Computed values

Crystal & Space group & System & Method & Remark & Result \\
\hline
Zr3CoPd2Ge3 & Amm2 & using the Ti3CoPd2Ge3 cell parameters & GGA-PBEsol & - & electronic DOS in a window of about ±0.2 eV centered on the Fermi energy 0.652 states/eV per atom \\
lithium niobate-type ZnGeO3 & - & - & SevenNet-l3i5 (machine-learned potential) & - & volume per atom 10 Å³/atom \\
NiCO5 & P1 & spins parallel & r²SCAN+rVV10 & - & maximum spin magnetic moment on a single atom 1.482 μ_B \\
Ga6P4SbAs & C222 & using the In6P4SbAs cell parameters & B3LYP & - & computed lowest direct band-gap energy E_dir 0.417 eV \\
AlInSi2Te6 & P312 & - & MACE-MPA-0+D3(BJ) (machine-learned potential) & - & bulk elastic modulus 34 GPa \\
SrLaNaSTe2 & Cmcm & - & r²SCAN & - & crystallographic density Dx 4.760 g/cm^3; mean nearest-neighbor separation 2.903 angstrom; lattice parameter a 4.648 angstrom; length of lattice vector b 14.71 angstrom; unit cell dimension c 10.95 angstrom; avg. NN distance at the Na site (4 neighbors) 2.807 angstrom \\
Ag4Ga4S6TeSe & P1 & - & MS0 & - & computed lowest direct band-gap energy E_dir 1.194 eV \\
BaIrIn2 & Cmcm & P = 2 GPa & WC & - & electronic DOS in a window of about ±0.2 eV centered on the Fermi energy 0.486 states/eV per atom \\
Al7Bi3As2Sb2 & R3m & - & PET-MAD-S 1.6 (machine-learned potential) & - & formation energy -0.2 eV per atom \\
Co6Ni2SiGe3 & P3m1 & - & GGA-PBEsol & - & volume per atom 11 Å³/atom \\
Zn2LaSi2 & P4/mmm & - & vdW-DF2 & - & electronic DOS in a window of about ±0.2 eV centered on the Fermi energy 0.324 states/eV per atom \\
Al2S2Se & I4_1md & - & LC-ωPBE & - & computed lowest direct band-gap energy E_dir 8.773 eV \\
Nb7Ge & I4/mmm & - & GGA-PBEsol & - & volume per atom 17 Å³/atom \\
ScAl2BN4 & R3m & - & HSE & doubtful & conduction-band effective mass 2.71 m₀ \\
Co7Ni5 & Pmm2 & - & EAM (force field) & - & volume per atom 11 Å³/atom \\
Ba2WAlO6 & Fm-3m & - & GGA-PBEsol & - & volume per atom 12 Å³/atom \\
HfSe3 & P21/m & -3% biaxial strain in the (001) plane & TASK & - & median of the energy distribution of optical transitions 4.762 eV \\
CaCu2Se2 & P-3m1 & - & vdW-DF3-opt1 & doubtful: it includes the strain energy of another functional's geometry & formation energy -0.8 eV per atom \\
SrLa2ZrO6 & R-3 & - & LAK & doubtful: it includes the strain energy of another functional's geometry & formation energy -3.6 eV per atom \\
HfVS3Se & Pm & - & rVV10 & - & computed band-gap energy 0.0 eV \\
Pt9AuSn2 & P4/mmm & under biaxial strain of +1% in the (001) plane & HSEsol & doubtful & energy relative to the unstrained structure 1.329 meV atom⁻¹ \\
Mg2LaTaO6 & R-3 & +3% uniaxial strain along [11-20] & HSE & - & volume per atom 13 Å³/atom \\
NbPtGa & P-62m & - & GGA-PBEsol & - & formation energy -0.5 eV per atom \\
Sr2TeSe2 & I4/mmm & P = 1 GPa & r²SCAN & - & computed band-gap energy 1.0 eV \\